RPBE//rev-vdW-DF2 predicts that CHC* → C2* + H* on Mo(110) has an activation energy from the adsorbed reactant of 1.05 eV.